DFT results

loss of O⁺ from gas-phase IrO(OH)⁺ leaving neutral Ir(OH)
functional: ωB97M-V//ωB97X-D3(BJ)
remark: not checked against measurements; includes a large, rough spin-orbit shift
dissociation energy at 0 K: 9.68 eV

HfSiO4 (I41/amd), interstitial H, net spin 0 μB at charge +1 and 1 μB at charge 0
functional: HSE06
remark: one charge is never the lowest (negative U); the carrier changes its orbital on the way; one vibration describes it poorly; such barriers missed their lab check, and real ones can be far lower
classical capture barrier from the configuration-coordinate curves (hole capture at charge 0): 0.52 eV

α-Al2O3 (R-3c), F on O's site next to Ga on Al's site, charge -1, atom: Al with 5 O at 1.81 to 1.99 Å and 1 F at 1.90 Å, 1.9 Å from the defect
functional: HSE06 ΔSCF on r²SCAN geometries
remark: such values missed their lab check, which had only other elements
core-level Al 2p binding-energy shift (relative to the perfect crystal): 0.11 eV

uncovered (110) face of tungsten, Ru atom (bonded to 6 C, and to 3 W of the surface) of intact adsorbed Ru(EtCp)2, coverage = 0.88/nm2
functional: r²SCAN+rVV10
remark: partly dissociated, with a bond stretched by over 18%
shortest bond length Ru-C: 2.17 Å
longest bond length Ru-C: 2.41 Å
shortest bond length Ru-W (to the surface): 2.50 Å
longest bond length Ru-W (to the surface): 2.87 Å
height above the adsorbate-free surface's top heavy atom: 2.0 Å

bare Mo(110), reaction [C6H5N]H* + Hf(NMe2)4 → [C6H5N]Hf(NMe2)3* + HNMe2 (Hf(NMe2)4 = tetrakis(dimethylamido)hafnium) at a full inhibitor layer of aniline (bound by aniline → C6H6N* + ½ H2; 2.6 per nm²), 1.54 nm² cell
functional: rev-vdW-DF2//r²SCAN+rVV10
remark: not checked against measurements
transition-state energy (relative to the separated reactants): 0.83 eV
activation barrier (from the adsorbed state): 1.58 eV
reaction energy (from the separated reactants to the adsorbed products): -0.34 eV
reaction energy (from the separated reactants to the separated products): -0.17 eV

α-cristobalite SiO2(101) with 4.9 Q3 silanols (single Si-OH) per nm², reaction O-Sn(NMe2)3* + O3 → O-Sn(NMe2)2(NMeCH2-OOOH)* (oxidant's insertion; following O-H* + Sn(NMe2)4 → O-Sn(NMe2)3* + HNMe2; the grafted Sn is bonded to one O of the surface), surface cell area 1.63 nm²
functional: r²SCAN+rVV10
C-O distance at the transition state (a bond that the reaction forms): 3.56 Å
H-O distance at the transition state (a bond that the reaction forms): 1.34 Å
C-H distance at the transition state (a bond that the reaction breaks): 1.28 Å
lower bound on the transition state's imaginary frequency: 633 cm-1

the reaction SiCl4* → SiCl3* + Cl* on Si-terminated tetragonal MoSi2(112) precovered with 12.1 O per nm², 1.24 nm² cell
functional: r²SCAN+rVV10//rev-vdW-DF2
remark: not checked against measurements; the surface itself rearranges; the layer rearranges into a lower form than its reference; the layer has a lower arrangement that the search missed; may include a further rebuilding of the surface
reaction energy (each species adsorbed separately): -0.29 eV

intralayer interstitial H in free-standing monolayer ZrS2 (1T phase)
functional: HSE06
remark: depends on the cell's size; the same atoms are lower as another defect; one charge is never the lowest in HSE06 (negative U); such values missed their lab check
transition level above valence band (0/-1): 0.91 eV
transition level below conduction band (0/-1): 1.15 eV
transition level relative to the vacuum level (0/-1): -6.20 eV